First-principles data

compound	system	functional	remark	result
bare (111)-oriented iridium surface	Si atom (in a molecule with no bond to the surface; bonded to 3 Cl and Si; one of 2 alike) of intact adsorbed Si2Cl6, surface concentration Γ = 0.98 nm⁻²	r2SCAN ΔSCF on r2SCAN+rVV10 geometries	not checked against measurements; at best metastable, as a reacted form is lower	initial-state part of the Si 2p3/2 XPS chemical shift relative to silicon with 3 Cl and one Si as bonded neighbors in Si2Cl6 vapor (work function of the surface before adsorption added) 0.57 eV
Si(100)-(2×1), with one F on each dimer atom	surface Si atom (bonded to H and 3 Si; 1.5 Å below the adsorbate-free surface's top heavy atom) beside reacted SiH3(NiPr2) (split into C6H16FNSi (with F from the slab, with no bond to the surface) and H (on Si)), coverage 0.85 per nm²	r2SCAN ΔSCF on r2SCAN+rVV10 geometries	its lab check passed, but had no case like this; other products may be lower	initial-state Si 2p3/2 chemical shift referenced to the substrate signal -0.19 eV